DFT results

r²SCAN gives CaSn(PO$_4$)$_2$ [#12] a mean atomic volume of 12.6 Å³/atom.

r²SCAN predicts that a (0001)-oriented Ti$_2$AgC surface [#164] (remark: on (0001), O next to Ag, H to Ti) has a r2SCAN dissociative adsorption energy of H$_2$O (adjacent fragments) of -0.82 eV.

r2SCAN+rVV10 predicts that the (110) surface of BaSnAs2 [I4/mcm] has a γ$_{surf}$ of 0.62 J/m².

r²SCAN gives CoRuGa$_2$ [#225] a shear modulus G of 97 GPa and an elastic modulus of 247 GPa.